When Y on Hf's site in HfO2 (Pca21) (charge +1, spin 1, about C1 symmetry, nucleus: Y with 7 O at 2.14 to 2.41 Å, part of the defect, 4.63 Å from the atom with the most spin) is calculated with HSE06 (remark: a lower, rearranged state exists; the defect's images may have set the spin's place; the electron may be partly the host's own; the isotropic part lacks core polarization), the isotropic HFCC of ⁸⁹Y is -1.03 MHz and the ⁸⁹Y dipolar hyperfine coupling constant T (A∥ = A_iso + 2T) is -0.65 MHz.

When the Y-N pair (Y_Zr–N_O) in monoclinic ZrO₂ (P2₁/c) (charge +3, spin 1/2, on the O site with 3 Zr at a mean 2.09 Å, about C1 symmetry, nucleus: Y with 6 O at 2.16 to 2.35 Å, part of the defect, 3.63 Å from the atom with the most spin) is calculated with DD-PBE0 on HSE06 geometries (remark: the isotropic part lacks core polarization), the isotropic HFCC of ⁸⁹Y is -0.24 MHz and the ⁸⁹Y dipolar hyperfine coupling constant T (A∥ = A_iso + 2T) is -0.13 MHz.

We ran DD-PBE0 on HSE06 geometries on Bi on Y's site in cubic Y2O3 (Ia-3) (charge -1, spin 1/2, on the Y site with 6 O at a mean 2.28 Å, about C3 symmetry, nucleus: Y with 6 O at 2.19 to 2.38 Å, 3.56 Å from the atom with the most spin, mean of 3 alike) (remark: this charge is never the stable one; the isotropic part lacks core polarization) and found that its isotropic HFCC of ⁸⁹Y is 0.45 MHz and its ⁸⁹Y dipolar hyperfine coupling constant T (A∥ = A_iso + 2T) is -0.33 MHz.